DFT-r2SCAN run on (21-30)-oriented CaNi2Zn3 surface [P6/mmm, no. 191], NM calculation finished: surface formation energy = 1.36 J m⁻²
DFT-r2SCAN run on Sc2WO6 [P42/mnm], (211) surface finished: surface formation energy = 1.23 J m⁻²
DFT-r2SCAN run on Nb2Co3Ga [P63/mmc], (10-13) surface finished: surface formation energy = 2.46 J m⁻²
DFT-r2SCAN run on (301)-oriented RhAu8 surface [I4/mmm, no. 139] finished: surface formation energy = 0.99 J m⁻²
DFT-r2SCAN run on (10-11)-oriented Zr5Bi surface [R32, no. 155] finished: surface formation energy = 1.50 J m⁻²
DFT-r2SCAN run on (203)-oriented HfNb6Mo2 surface [C2/m, no. 12] finished: surface formation energy = 2.36 J m⁻²
r2SCAN+rVV10 run on (101)-oriented SiPN3 surface [Pmn21, no. 31] finished: surface formation energy = 1.67 J m⁻²
r2SCAN+D4 run on (100)-oriented PtC8S4F12 surface [P21/c, no. 14] finished: surface formation energy = 0.11 J m⁻²
DFT-r2SCAN run on (001)-oriented Ta3NiB3 surface [Cmcm, no. 63], NM calculation finished: surface formation energy = 3.42 J m⁻²
DFT-r2SCAN run on (11-2)-oriented KBPO4F surface [Cc, no. 9] finished: surface formation energy = 0.67 J m⁻²
DFT-r2SCAN run on (110)-oriented cubic antiperovskite Sr3AsN surface finished: surface formation energy = 0.62 J m⁻²
DFT-r2SCAN run on (11-21)-oriented LaTh2Si6 surface [P6/mmm, no. 191] finished: surface formation energy = 0.87 J m⁻²
DFT-r2SCAN run on (0001)-oriented Li2Mg3Si2 surface [R3m, no. 160] finished: surface formation energy = 0.57 J m⁻²
r2SCAN+rVV10 run on (213)-oriented LiBiF4 surface [I41/a, no. 88] finished: surface formation energy = 0.58 J m⁻²
DFT-r2SCAN run on (11-23)-oriented Y2MnIr3 surface [P63/mmc, no. 194] finished: surface formation energy = 1.93 J m⁻²
DFT-r2SCAN run on (001)-oriented Mn3Pd5 surface [Cmmm, no. 65] finished: surface formation energy = 1.69 J m⁻²